First-principles data

With r²SCAN, we obtain for a (110)-oriented InCuNiHf surface (No. 216) (InCuNiHf termination above InCuNiHf) a directionally averaged tensile surface stress of 2.2 N/m.